crystal; space group; theory; result
trigonal Ru6Rh4CuNi; #156; GGA-PBEsol; density of states within about 0.4 eV of the Fermi energy 1.121 states/eV per atom
tetragonal Ba2AgLiTe2F2; #115; GGA-PBEsol; bulk modulus B 45 GPa
ZrWCoSi2; I-4m2; MACE-MPA-0 (machine-learned potential); "C44 47.78 GPa; νH 0.403"
rhombohedral MnRuCoGa; #160; SevenNet-l3i5 (machine-learned potential); atomic volume 12.7 Å³ per atom